Within r2SCAN, the (130) KY2CuS4 surface (Cmcm) (half a plane of Cu termination above K) is found to have a surface energy γ of 0.50 J m⁻².